Simulation summary

Crystal & Space group & Theory & Result \\
\hline
ReMn3Os2 & P4/mmm & r²SCAN & density 14.99 g/cm³; cohesive energy 5.58 eV/atom; states at Fermi level 0.674 per eV per atom \\
Ce2N2Te (01-11) & P-3m1 & r2SCAN+rVV10 & surface energy 0.78 J/m² \\